VNi$_{8}$ in I4/mmm by DFT (r2SCAN) → shear modulus 105 GPa, Young's modulus 273 GPa, Poisson ratio 0.30, density 9.03 g/cm³, hydrostatic bulk modulus 226 GPa, universal anisotropy index 0.89
Sc$_{7}$Rh$_{2}$Bi$_{2}$ in Imm2 by DFT (r2SCAN) → mean Bader basin volume (Sc) 13.9 Å³, mean Bader basin volume (Rh) 37.3 Å³, mean Bader basin volume (Bi) 39.8 Å³
C$_{13}$H$_{10}$CuN$_{2}$O$_{4}$ in P2$_{1}$ by r²SCAN+rVV10 → density 1.87 g/cm³
Rb$_{3}$Fe(PO$_{4}$)$_{2}$ in C2/m by r²SCAN+U → nearest neighbours (P–O) 1.52 Å, nearest neighbours (Fe–O) 2.02 Å, nearest neighbours (Rb–O) 2.77 Å
EuPaP$_{2}$ in R$\bar{3}$m by DFT (r2SCAN) → net magnetic moment 0.0 μB/atom
Sr$_{2}$Np$_{2}$N$_{5}$ in Ima2 by DFT (r2SCAN) → formation energy -1.3 eV/atom
CsGaSe$_{3}$ in P2$_{1}$/c by r²SCAN+rVV10 → electron mass (at 2° from a) 0.97 m_e, electron mass (along b) 1.0 m_e, electron mass (at 2° from the normal to the ab plane) 1.2 m_e
CsHg$_{3}$F$_{9}$ in P6/mmm by DFT (r2SCAN) → colour CIELAB (L*) 50, colour CIELAB (a*) 12, colour CIELAB (b*) 34, colour CIELAB (C*) 36
ScMg$_{14}$Zr in P4/mmm by DFT (r2SCAN) → width of hyperbolic range 0.00 eV, mean interband ε2 from 800 to 2500 nm 58
ScCoRhIn in F$\bar{4}$3m by DFT (r2SCAN) → plasma frequency 2.81 eV, rms Fermi velocity 4.03 ×10⁵ m/s, resistivity times mean free path 26.8 ×10⁻¹⁶ Ω m²
Hf$_{2}$ZrNi$_{9}$ in P4/mmm by DFT (r2SCAN) → absorption of a small sphere in water (400 to 700 nm) 7.8 μm²/μm³, absorption of a small sphere in water (700 to 1350 nm) 1.5 μm²/μm³
MgPd5 in Cmmm by DFT (r2SCAN) → interband ε2 (0.5 eV) 92, interband ε2 (0.75 eV) 56, interband ε2 (1 eV) 50, interband ε2 (1.25 eV) 35, interband ε2 (1.5 eV) 27, interband ε2 (2 eV) 17
CuGa$_{2}$Se$_{3}$I in Cm by r²SCAN+rVV10 → electron mass (along b) 0.16 m_e, electron mass (at 3° from c) 0.22 m_e, electron mass (at 3° from the normal to the bc plane) 0.29 m_e
C12H14N4 in P-1 by r²SCAN+rVV10 shifted to the HSE06 gap → refractive index at long wavelengths 1.85, electronic permittivity 3.44, refractive index at 589 nm 1.92, birefringence at long wavelengths 0.464, birefringence at 589 nm 0.553, Abbe number 16
CrMn2Rh9 in P4/mmm by DFT (r2SCAN) → field gradient Vzz (Cr) -0.41 ×10²¹ V/m², field gradient's asymmetry (Cr) 0.00, quadrupole coupling size (Cr) 1.50 MHz, highest NQR line (Cr) 0.751 MHz, field gradient Vzz (Mn) -0.73 ×10²¹ V/m², field gradient's asymmetry (Mn) 0.00
MnPdCu6 in P-6m2 by DFT (r2SCAN) → site moments (Mn) 3.99 μB